[r2SCAN meta-GGA] monoclinic La2O2(SeO4) [C2/c]: density-of-states mass of conduction electrons = 0.72 m₀, conduction-band effective DOS at room temperature = 1.5e+19 cm⁻³, gap to the next-higher conduction band = 0.85 eV, hole effective mass m_h* = 3.6 m₀, hole DOS mass m_dh = 13 m₀, effective density of states for holes at room temperature = 1.2e+21 cm⁻³
[r2SCAN+U+rVV10] trigonal MgMnBr6 [P-31m]: density-of-states mass of conduction electrons = 4.3 m₀, conduction-band effective DOS at room temperature = 2.2e+20 cm⁻³, spacing of the two lowest conduction bands in the spin channel of the CBM = 0.00 eV, ΔE from CBM to opposite-spin CBM = 2.14 eV, hole effective mass m_h* = 1.9 m₀, hole DOS mass m_dh = 2.1 m₀
[r2SCAN meta-GGA] celsian-type BaAl2Ge2O8: density-of-states mass of conduction electrons = 0.45 m₀, conduction-band effective DOS at room temperature = 7.6e+18 cm⁻³, gap to the next-higher conduction band = 1.50 eV, hole effective mass m_h* = 13 m₀, hole DOS mass m_dh = 19 m₀, effective density of states for holes at room temperature = 2.1e+21 cm⁻³
[r2SCAN+rVV10] tetragonal Cs2NpSe2Br2 [I4/mmm]: density-of-states mass of conduction electrons = 9.4 m₀, conduction-band effective DOS at room temperature = 7.3e+20 cm⁻³, spacing of the two lowest conduction bands in the spin channel of the CBM = 0.01 eV, hole effective mass m_h* = 0.68 m₀, hole DOS mass m_dh = 1.6 m₀, effective density of states for holes at room temperature = 5.1e+19 cm⁻³
[r2SCAN meta-GGA] monoclinic Ag3SeF [P21/c]: density-of-states mass of conduction electrons = 0.19 m₀, conduction-band effective DOS at room temperature = 2.1e+18 cm⁻³, gap to the next-higher conduction band = 1.28 eV, hole effective mass m_h* = 1.4 m₀, hole DOS mass m_dh = 3.6 m₀, effective density of states for holes at room temperature = 1.7e+20 cm⁻³
[r2SCAN+rVV10] triclinic C14H10FNOS [P-1]: density-of-states mass of conduction electrons = 10 m₀, conduction-band effective DOS at room temperature = 8.3e+20 cm⁻³, gap to the next-higher conduction band = 0.29 eV, hole effective mass m_h* = 17 m₀, hole DOS mass m_dh = 12 m₀, effective density of states for holes at room temperature = 1.1e+21 cm⁻³
[r2SCAN+rVV10] orthorhombic CsYbI3 [Pnma]: density-of-states mass of conduction electrons = 1.1 m₀, conduction-band effective DOS at room temperature = 2.9e+19 cm⁻³, gap to the next-higher conduction band = 0.00 eV, hole DOS mass m_dh = 45 m₀, effective density of states for holes at room temperature = 7.5e+21 cm⁻³, splitting of the top two valence bands = 0.00 eV
[r2SCAN meta-GGA] rhombohedral LaNd3O6 [R-3]: density-of-states mass of conduction electrons = 0.49 m₀, conduction-band effective DOS at room temperature = 8.7e+18 cm⁻³, gap to the next-higher conduction band = 0.42 eV, hole effective mass m_h* = 5.9 m₀, hole DOS mass m_dh = 9.0 m₀, effective density of states for holes at room temperature = 6.8e+20 cm⁻³
[r2SCAN meta-GGA] orthorhombic MgZnZrO4 [Imma]: density-of-states mass of conduction electrons = 0.50 m₀, conduction-band effective DOS at room temperature = 8.9e+18 cm⁻³, gap to the next-higher conduction band = 0.68 eV, hole effective mass m_h* = 2.4 m₀, hole DOS mass m_dh = 8.0 m₀, effective density of states for holes at room temperature = 5.7e+20 cm⁻³
[r2SCAN meta-GGA] monoclinic Ba3NpO6 [C2/m]: density-of-states mass of conduction electrons = 16 m₀, conduction-band effective DOS at room temperature = 1.6e+21 cm⁻³, spacing of the two lowest conduction bands in the spin channel of the CBM = 0.00 eV, hole DOS mass m_dh = 35 m₀, effective density of states for holes at room temperature = 5.1e+21 cm⁻³, energy separation to the next valence band of the same spin = 0.61 eV
[r2SCAN meta-GGA] monoclinic Li3CeY2Se6 [C2/m]: density-of-states mass of conduction electrons = 0.90 m₀, conduction-band effective DOS at room temperature = 2.1e+19 cm⁻³, spacing of the two lowest conduction bands in the spin channel of the CBM = 0.15 eV, ΔE from CBM to opposite-spin CBM = 0.07 eV, hole DOS mass m_dh = 23 m₀, effective density of states for holes at room temperature = 2.8e+21 cm⁻³
[r2SCAN meta-GGA] SrAs2O6 [P-31m]: density-of-states mass of conduction electrons = 0.48 m₀, conduction-band effective DOS at room temperature = 8.3e+18 cm⁻³, gap to the next-higher conduction band = 1.68 eV, hole effective mass m_h* = 6.5 m₀, hole DOS mass m_dh = 17 m₀, effective density of states for holes at room temperature = 1.8e+21 cm⁻³
[r2SCAN+rVV10] LiIn2PuBr6 [R-3]: density-of-states mass of conduction electrons = 8.1 m₀, conduction-band effective DOS at room temperature = 5.8e+20 cm⁻³, spacing of the two lowest conduction bands in the spin channel of the CBM = 0.00 eV, ΔE from CBM to opposite-spin CBM = 1.51 eV, hole DOS mass m_dh = 19 m₀, effective density of states for holes at room temperature = 2.1e+21 cm⁻³
[r2SCAN+rVV10] In4S3 [Pnnm]: density-of-states mass of conduction electrons = 0.30 m₀, conduction-band effective DOS at room temperature = 4.1e+18 cm⁻³, gap to the next-higher conduction band = 0.17 eV, hole effective mass m_h* = 0.36 m₀, hole DOS mass m_dh = 0.57 m₀, effective density of states for holes at room temperature = 1.1e+19 cm⁻³
[r2SCAN meta-GGA] orthorhombic ordered Na0.75Li0.25H [Cmmm]: density-of-states mass of conduction electrons = 0.77 m₀, conduction-band effective DOS at room temperature = 1.7e+19 cm⁻³, gap to the next-higher conduction band = 0.25 eV, hole effective mass m_h* = 1.2 m₀, hole DOS mass m_dh = 1.5 m₀, effective density of states for holes at room temperature = 4.4e+19 cm⁻³
[r2SCAN meta-GGA] cubic AlF3 [Im-3]: density-of-states mass of conduction electrons = 0.56 m₀, conduction-band effective DOS at room temperature = 1e+19 cm⁻³, gap to the next-higher conduction band = 4.68 eV, hole effective mass m_h* = 5.4 m₀, hole DOS mass m_dh = 11 m₀, effective density of states for holes at room temperature = 9.3e+20 cm⁻³
[r2SCAN+rVV10] triclinic C6H10NO5P [P-1]: density-of-states mass of conduction electrons = 4.8 m₀, conduction-band effective DOS at room temperature = 2.7e+20 cm⁻³, gap to the next-higher conduction band = 0.30 eV, hole effective mass m_h* = 9.0 m₀, hole DOS mass m_dh = 8.6 m₀, effective density of states for holes at room temperature = 6.3e+20 cm⁻³
[r2SCAN meta-GGA] Ca2ScVO6 [P21/c]: density-of-states mass of conduction electrons = 2.6 m₀, conduction-band effective DOS at room temperature = 1.1e+20 cm⁻³, gap to the next-higher conduction band = 0.00 eV, hole effective mass m_h* = 4.8 m₀, hole DOS mass m_dh = 11 m₀, effective density of states for holes at room temperature = 8.7e+20 cm⁻³
[r2SCAN+rVV10] tetragonal Cu4HfTe4 [I-42m]: density-of-states mass of conduction electrons = 2.1 m₀, conduction-band effective DOS at room temperature = 7.6e+19 cm⁻³, gap to the next-higher conduction band = 0.08 eV, hole effective mass m_h* = 0.79 m₀, hole DOS mass m_dh = 1.7 m₀, effective density of states for holes at room temperature = 5.6e+19 cm⁻³
[r2SCAN+rVV10] monoclinic K3TlNp2S6 [C2/m]: density-of-states mass of conduction electrons = 13 m₀, conduction-band effective DOS at room temperature = 1.1e+21 cm⁻³, spacing of the two lowest conduction bands in the spin channel of the CBM = 0.09 eV, hole effective mass m_h* = 2.1 m₀, hole DOS mass m_dh = 2.8 m₀, effective density of states for holes at room temperature = 1.2e+20 cm⁻³
[r2SCAN meta-GGA] RbAuF6 [R-3m]: density-of-states mass of conduction electrons = 18 m₀, conduction-band effective DOS at room temperature = 1.9e+21 cm⁻³, gap to the next-higher conduction band = 0.00 eV, hole effective mass m_h* = 5.5 m₀, hole DOS mass m_dh = 10 m₀, effective density of states for holes at room temperature = 8.4e+20 cm⁻³
[r2SCAN+rVV10] C14H14Cl4O [P-1]: density-of-states mass of conduction electrons = 4.8 m₀, conduction-band effective DOS at room temperature = 2.7e+20 cm⁻³, gap to the next-higher conduction band = 0.00 eV, hole effective mass m_h* = 12 m₀, hole DOS mass m_dh = 8.4 m₀, effective density of states for holes at room temperature = 6.1e+20 cm⁻³
[r2SCAN+rVV10] monoclinic KLiBaCl4 [P21/m]: density-of-states mass of conduction electrons = 0.55 m₀, conduction-band effective DOS at room temperature = 1e+19 cm⁻³, gap to the next-higher conduction band = 0.67 eV, hole effective mass m_h* = 1.6 m₀, hole DOS mass m_dh = 3.8 m₀, effective density of states for holes at room temperature = 1.9e+20 cm⁻³
[r2SCAN+rVV10] monoclinic RbBiGeS4 [P21/c]: density-of-states mass of conduction electrons = 0.83 m₀, conduction-band effective DOS at room temperature = 1.9e+19 cm⁻³, gap to the next-higher conduction band = 0.00 eV, hole effective mass m_h* = 2.4 m₀, hole DOS mass m_dh = 5.9 m₀, effective density of states for holes at room temperature = 3.6e+20 cm⁻³
[r2SCAN meta-GGA] trigonal AcAlMoO6 [P312]: density-of-states mass of conduction electrons = 1.4 m₀, conduction-band effective DOS at room temperature = 4.2e+19 cm⁻³, gap to the next-higher conduction band = 0.60 eV, hole effective mass m_h* = 2.0 m₀, hole DOS mass m_dh = 2.0 m₀, effective density of states for holes at room temperature = 7e+19 cm⁻³
[r2SCAN+rVV10] rhombohedral Li2TlInCl6 [R-3]: density-of-states mass of conduction electrons = 0.75 m₀, conduction-band effective DOS at room temperature = 1.6e+19 cm⁻³, gap to the next-higher conduction band = 1.83 eV, hole effective mass m_h* = 1.8 m₀, hole DOS mass m_dh = 5.1 m₀, effective density of states for holes at room temperature = 2.9e+20 cm⁻³
[r2SCAN meta-GGA] cubic Ba2PdHfO6 [Fm-3m]: density-of-states mass of conduction electrons = 4.4 m₀, conduction-band effective DOS at room temperature = 2.3e+20 cm⁻³, gap to the next-higher conduction band = 0.00 eV, hole effective mass m_h* = 3.8 m₀, hole DOS mass m_dh = 14 m₀, effective density of states for holes at room temperature = 1.2e+21 cm⁻³
[r2SCAN+rVV10] monoclinic C32H24N2O8Rh2 [C2/m]: density-of-states mass of conduction electrons = 5.6 m₀, conduction-band effective DOS at room temperature = 3.3e+20 cm⁻³, gap to the next-higher conduction band = 0.43 eV, hole effective mass m_h* = 2.5 m₀, hole DOS mass m_dh = 8.1 m₀, effective density of states for holes at room temperature = 5.7e+20 cm⁻³
[r2SCAN meta-GGA] rhombohedral NaAg2AlF6 [R-3]: density-of-states mass of conduction electrons = 0.52 m₀, conduction-band effective DOS at room temperature = 9.5e+18 cm⁻³, gap to the next-higher conduction band = 3.38 eV, hole effective mass m_h* = 9.5 m₀, hole DOS mass m_dh = 26 m₀, effective density of states for holes at room temperature = 3.4e+21 cm⁻³
[r2SCAN+U] trigonal Cu2FeAlO4 [P-3m1]: density-of-states mass of conduction electrons = 3.9 m₀, conduction-band effective DOS at room temperature = 2e+20 cm⁻³, spacing of the two lowest conduction bands in the spin channel of the CBM = 0.11 eV, hole effective mass m_h* = 5.0 m₀, hole DOS mass m_dh = 17 m₀, effective density of states for holes at room temperature = 1.7e+21 cm⁻³
[r2SCAN+rVV10] monoclinic Sr4BiI5 [C2/m]: density-of-states mass of conduction electrons = 0.66 m₀, conduction-band effective DOS at room temperature = 1.3e+19 cm⁻³, gap to the next-higher conduction band = 0.59 eV, hole effective mass m_h* = 0.74 m₀, hole DOS mass m_dh = 1.6 m₀, effective density of states for holes at room temperature = 4.9e+19 cm⁻³
[r2SCAN meta-GGA] orthorhombic CsCdP3O9 [Pnma]: density-of-states mass of conduction electrons = 0.53 m₀, conduction-band effective DOS at room temperature = 9.6e+18 cm⁻³, gap to the next-higher conduction band = 0.75 eV, hole effective mass m_h* = 2.8 m₀, hole DOS mass m_dh = 5.4 m₀, effective density of states for holes at room temperature = 3.1e+20 cm⁻³